First-principles data

Formula & Symmetry & Case & Method & Remark & Result \\
\hline
La2MgO4 & I4/mmm & -0.8% biaxial strain parallel to (001) & HSE06@PBE & - & calculated lowest direct bandgap 4.314 eV \\
PtS5SeSn2 & Cm & +3% biaxial strain parallel to (100) & PBE+D3(BJ) & - & V/N 22.5 Å³ per atom \\
iron dichloride & C2/m & +0.5% uniaxial strain parallel to [010] & rev-vdW-DF2 & not the ground state & longest Cl bond length in the first coordination shell 2.458 angstrom \\
BC2Nb & P3m1 & - & DFT (r2SCAN) & - & average DOS within approximately ±0.2 eV of the Fermi level 0.459 states/eV per atom \\
CaFe2HfO6 & R32 & - & MACE-MPA-0 (machine-learned potential) & without LO-TO splitting & highest phonon wavenumber at q = 0 (without LO–TO splitting) 571 1/cm \\
In6Se5S & - & sheet & HSE06@PBE & - & calculated lowest direct bandgap 2.226 eV \\
CrTiN2 & P4/mmm & - & MACE-MPA-0 (machine-learned potential) & - & V/N 8.8 Å³ per atom \\
CdMnCl4 & - & sheet, -1% uniaxial strain in its plane, at right angles to a shortest lattice vector & PBE+U & doubtful & hole eff. mass (directional harmonic avg.) 1.095 m_0 \\
ordered Sn0.25Ge0.25Si0.5O2 & Pm & - & SevenNet-0 (machine-learned potential) & - & formation energy -2.06 eV/atom \\
In4P3As & Amm2 & -1% uniaxial strain along [001] & DFT-PBEsol & - & longest As bond length in the first coordination shell 2.609 angstrom; mean strain normal to the load axis 0.359 % \\
BaCu2O5Y & P4/mmm & -0.75% biaxial strain parallel to (001) & PET-OMAD-S (machine-learned potential) & - & V/N 12.0 Å³ per atom \\
ordered AlSb0.2As0.8 & R3m & - & MACE-MPA-0 (machine-learned potential) & without LO-TO splitting & highest phonon wavenumber at q = 0 (without LO–TO splitting) 357 1/cm \\
ordered Na0.25Rb0.75H & C2 & - & DFT-PBEsol & doubtful: it includes the strain energy of another functional's geometry & relative energy vs. Pmmm ordering -6.913 meV/atom \\
ordered Cd0.5Zn0.5O & P3m1 & - & DFT (r2SCAN) & doubtful: it includes the strain energy of another functional's geometry & formation energy -1.36 eV/atom \\
InS & - & sheet & PBE+D3(BJ) & - & E_vac − E_CBM 4.73 eV \\
ordered Zr0.5Ti0.5Si2 & F222 & -1.6% biaxial strain parallel to (010) & DFT-PBE & - & V/N 15.1 Å³ per atom \\